| Formula | Symmetry | System | Functional | Remark | Result |
|---|---|---|---|---|---|
| Sn₃InLa₃ | P1̄ | neutral vacancy on the lanthanum sublattice (7-fold site), 28-atom supercell, elemental reference states | DFT-PBEsol | - | E_f 2.94 eV |
| Ga₂IrTi₅ | I4/mmm | - | DFT-PBEsol | - | cell volume per atom 15.1 Å^3/atom |
| NaRb₂As | P6₃/mmc | (101̄0)-oriented surface, 9.3 Å slab | DFT-PBEsol | - | surface energy per unit area 0.35 J/m² |
| RuNiCu8Al2 | P3m1 | - | r2SCAN+rVV10 | - | near-Fermi-level density of states (DOS, window half-width ≈ 0.4 eV) 0.508 states/eV per atom |
| Tl2HgBr4 | C2/m | (100) surface, 11.8 Å film | AM05 | - | EA 3.45 eV |
| FeSr₄SbO₈ | Cmmm | - | DFT-r2SCAN | not the ground state | cell length a 5.603 Å; lattice parameter b 12.58 Å; lattice parameter c 5.600 Å |
| Ge2Si3 | C2/c | (100) surface, 8.7 Å film, hydrogen-capped | DFT (LDA) | - | computed direct band gap 1.830 eV |
| Ba4Zn4P2BiSbO2 | P1 | - | DFT (LDA) | - | computed Eg 0.29 eV |